First-principles data

According to HSE06, Cu3Ga3SiSe8 (space group P-4) has a computed band gap of 1.98 eV.
According to r2SCANh, strontium gallium tantalate (space group I4/m, no. 87) has a computed band gap of 5.50 eV.
According to HSE06, Ba2NdSbO6 (space group R-3, no. 148) (remark: 4f levels left out) has a computed band gap of 5.83 eV.
According to HSE06, RbZnScTe3 (space group Cmcm) has a computed band gap of 1.72 eV.
At the r2SCAN+rVV10 level, BaTe3O8 (space group P42/m) shows a computed band gap of 2.93 eV.
At the HSE06 level, CuC4N2H4Cl2 (space group C2/m, no. 12) shows a computed band gap of 2.87 eV.
At the HSE06 level, AgGaAl4S8 (space group P-42m) shows a computed band gap of 3.01 eV.
According to GW (G0W0 from r2SCAN), scandium oxysulfide (space group P6_3/mmc, no. 194) (start: r²SCAN) has a computed band gap of 3.88 eV.